r2SCAN+rVV10 run on YCrNbO7 (R3m) finished: magnetization M = 0.00 Bohr magnetons per atom
r²SCAN run on IrV2O6 (P42/mnm) finished: magnetization M = 0.11 Bohr magnetons per atom
r2SCAN+U run on Fe₃IrO₆ (#206) (remark: the magnetic order is undecided) finished: magnetization M = 0.00 Bohr magnetons per atom
r2SCAN+U run on NiCr3O6 (P21) finished: magnetization M = 0.60 Bohr magnetons per atom
r²SCAN run on Co3Pd9Te8 (R32) finished: magnetization M = 0.00 Bohr magnetons per atom
HSE06 run on Zn₂SnSe₄ (#121) finished: magnetization M = 0.00 Bohr magnetons per atom
r²SCAN run on Ta₅AuC₄ (#166) finished: magnetization M = 0.00 Bohr magnetons per atom
r2SCAN+rVV10 run on MgBeS₂ (#156) finished: magnetization M = 0.00 Bohr magnetons per atom